1. a-GaZnO (Ga:Zn = 2:1), Ga atom (neighbours O at 1.81, 1.83, 1.90 and 1.99 Å; nearest metal Zn at 2.73 Å; 4.68 Å from the defect) at an O vacancy (charge +1; the missing O was bonded to 2 Ga and 1 Zn; nearest metals Ga at 1.8 Å, Zn at 1.9 Å, Ga at 2.2 Å, Ga at 2.7 Å and Zn at 3.3 Å): r2SCAN (remark: a learned potential made the glass; this form is never the stable one in HSE06) s-orbital spin population in the atom's PAW sphere 0.003 electrons, p-electron spin moment of the atom within its PAW sphere 0.003 electrons, d contribution to the atomic spin moment inside the PAW sphere 0.001 electrons
2. a-InGaO (In:Ga = 1:1), In atom (neighbours O at 2.05, 2.05, 2.05 and 2.07 Å; nearest metal Ga at 3.16 Å; 4.93 Å from the defect) at an O vacancy with one H 3.1 Å away (charge 0; as H on metal; the missing O was bonded to 1 In and 2 Ga; the metals nearest to the vacant site are Ga at 1.9 Å, Ga at 2.2 Å, In at 2.2 Å, Ga at 2.6 Å and Ga at 3.5 Å): r2SCAN (remark: a learned potential made the glass; it may ionize in a larger cell; this form is never the stable one in HSE06) s-orbital spin population in the atom's PAW sphere 0.003 electrons, p-electron spin moment of the atom within its PAW sphere 0.000 electrons, d contribution to the atomic spin moment inside the PAW sphere 0.000 electrons
3. amorphous Ga2O3, Ga atom (neighbours O at 1.82, 1.84, 1.86 and 1.86 Å; nearest metal Ga at 2.97 Å; 4.01 Å from the defect) at an O vacancy holding one H (charge 0; as H on metal; the missing O was bonded to 3 Ga; nearest metals Ga at 1.9 Å, Ga at 2.1 Å, Ga at 2.1 Å, Ga at 3.1 Å and Ga at 3.6 Å): LAK on r2SCAN geometries (remark: a learned potential made the glass; this form is never the stable one in HSE06) s-orbital spin population in the atom's PAW sphere 0.008 electrons, p-electron spin moment of the atom within its PAW sphere 0.007 electrons, d contribution to the atomic spin moment inside the PAW sphere 0.001 electrons
4. low-density a-InGaZnO4 model with ρ = 5.24 g·cm⁻³, O atom (neighbours Zn at 1.95 Å (which has 4 O), Zn at 2.06 Å (4 O), In at 2.13 Å (5 O), In at 2.26 Å (4 O); 3.2 Å from the defect) at an O vacancy holding one H (charge 0; as H on metal; the missing O was bonded to 2 In and 1 Ga; nearest metals Ga at 2.0 Å, In at 2.3 Å, In at 2.9 Å, Ga at 3.0 Å and In at 3.5 Å): LAK on r2SCAN geometries (remark: a learned potential made the glass; it may ionize in a larger cell; this form is never the stable one in HSE06) s-orbital spin population in the atom's PAW sphere 0.011 electrons, p-electron spin moment of the atom within its PAW sphere 0.048 electrons